Within ωB97M-V//PBE0-D3(BJ), the gas-phase reaction SeHBr → SeH + Br is found to have a bond dissociation enthalpy at 298 K of 196.1 kJ/mol, a Gibbs energy of reaction at 298 K and 1 bar of 165 kJ/mol, a Gibbs energy of reaction at 500 K and 1 bar of 143 kJ/mol and a Gibbs energy of reaction at 700 K and 1 bar of 122 kJ/mol.

Within CCSD(T)//PBE0-D3(BJ), the gas-phase reaction In(CF3)3 → In(CF3)2 + CF3 (remark: not checked against measurements) is found to have a bond dissociation enthalpy at 298 K of 239.4 kJ/mol.

Within CCSD(T)//PBE0-D3(BJ), the gas-phase reaction HfCl3(SMe) → HfCl3 + SMe (remark: not checked against measurements) is found to have a bond dissociation enthalpy at 298 K of 371.2 kJ/mol.

Within ωB97M(2)//PBE0-D3(BJ), the gas-phase reaction Pt(CO)3(NMe3) → Pt(CO)3 + NMe3 (remark: not checked against measurements) is found to have a bond dissociation enthalpy at 298 K of 37.9 kJ/mol.

the gas-phase reaction Sr(dmap)2 → Sr(dmap) + dmap (dmap: 1-dimethylamino-2-propoxo) was studied in ωB97M-V//PBE0-D3(BJ) (remark: not checked against measurements), where its bond dissociation enthalpy at 298 K equals 441.9 kJ/mol, its Gibbs energy of reaction at 298 K and 1 bar equals 377 kJ/mol, its Gibbs energy of reaction at 500 K and 1 bar equals 330 kJ/mol and its Gibbs energy of reaction at 700 K and 1 bar equals 283 kJ/mol.

the gas-phase reaction Sr(dmp)2 → Sr(dmp) + dmp (dmp: 3-dimethylaminopropyl) was studied in CCSD(T)//PBE0-D3(BJ) (remark: not checked against measurements), where its bond dissociation enthalpy at 298 K equals 254.8 kJ/mol.

Within CCSD(T)//PBE0-D3(BJ), the gas-phase reaction SnH3(NiPr2) → SnH3 + NiPr2 (remark: not checked against measurements) is found to have a bond dissociation enthalpy at 298 K of 251.0 kJ/mol.

the gas-phase reaction IrCp(CO)(CNMe) → IrCp(CNMe) + CO (CNMe: methyl isocyanide) was studied in CCSD(T)//PBE0-D3(BJ) (remark: not checked against measurements; a ground state's spin is unsure), where its bond dissociation enthalpy at 298 K equals 289.0 kJ/mol.